Crystal & Symmetry & Case & Theory & Remark & Result \\
\hline
Sb2 Sr1 Zn1 & No. 62 & r2SCAN-optimized geometry with lattice parameters b < c < a & r2SCAN+SOC + Boltzmann transport with a constant relaxation time & the same calculation in r2SCAN missed its lab check on Hall coefficients for a constant mean free path; without dispersion, so weakly bound layers or chains may lie too far apart; its Fermi surface is small, so slight doping could change this greatly & ordinary weak-field Hall coefficient at 295 K (negative if electron-like) (field along a) -113 ×10⁻¹⁰ m³/C; ordinary weak-field Hall coefficient at 295 K (negative if electron-like) (field along b) 438 ×10⁻¹⁰ m³/C; ordinary weak-field Hall coefficient at 295 K (negative if electron-like) (field along c) 373 ×10⁻¹⁰ m³/C; ordinary weak-field Hall coefficient at 295 K (negative if electron-like) (averaged over directions) 233 ×10⁻¹⁰ m³/C \\
La1 Pt5 & No. 191 & r2SCAN-optimized geometry & LAK + Boltzmann transport with a constant relaxation time & the same calculation in r2SCAN missed its lab check on Hall coefficients for a constant mean free path; so anisotropic that a polycrystal's value can lie far from the mean & ordinary weak-field Hall coefficient at 295 K (negative if electron-like) (field along a) 0.334 ×10⁻¹⁰ m³/C; ordinary weak-field Hall coefficient at 295 K (negative if electron-like) (field along c) 3.32 ×10⁻¹⁰ m³/C; ordinary weak-field Hall coefficient at 295 K (negative if electron-like) (averaged over directions) 1.33 ×10⁻¹⁰ m³/C \\
δ′-NbN & - & r2SCAN-optimized geometry & LAK + Boltzmann transport with a constant relaxation time & the same calculation in r2SCAN missed its lab check on Hall coefficients for a constant mean free path; a component's sign depends on the scattering that is assumed & ordinary weak-field Hall coefficient at 295 K (negative if electron-like) (field along a) 3.54 ×10⁻¹⁰ m³/C; ordinary weak-field Hall coefficient at 295 K (negative if electron-like) (field along c) 2.48 ×10⁻¹⁰ m³/C; ordinary weak-field Hall coefficient at 295 K (negative if electron-like) (averaged over directions) 3.19 ×10⁻¹⁰ m³/C \\
Hg1 Y1 & No. 221 & - & RPBE + Boltzmann transport with electron-phonon scattering & the same calculation in r2SCAN missed its lab check on Hall coefficients for a constant mean free path; the functionals disagree on the Hall coefficient's sign & ordinary weak-field Hall coefficient at 295 K (negative if electron-like) 0.403 ×10⁻¹⁰ m³/C; phonon-limited Hall mobility at 295 K 1.2 cm²/(V s) \\